Calculated properties

Within r²SCAN, tau-Ta2Co21B6 is found to have a states at the Fermi level of 0.72 per eV per atom. Within r²SCAN, the Ni-Ir-Cu-Sn compound NiIrCuSn (F-43m) is found to have a states at the Fermi level of 0.56 per eV per atom. ThRuH3 (Cmcm) was studied in r²SCAN, where its states at the Fermi level equals 0.14 per eV per atom. NiCu3 (Imm2) was studied in r²SCAN, where its states at the Fermi level equals 0.49 per eV per atom.